Simulation summary

Calculations on a single Au adatom on clean GaAs(110) with r2SCAN+rVV10 yield a nearest-neighbour distance to As at the saddle point for the most facile hop of 2.64 Å, a zTS − z_top(clean) for the lowest-barrier hop of 0.47 Å, a net Bader charge at the saddle point of the lowest-energy hopping path of -0.33 e and an adatom local spin magnetic moment, magnitude, by Hirshfeld analysis at the saddle of the minimum-barrier hop of 0.24 μB.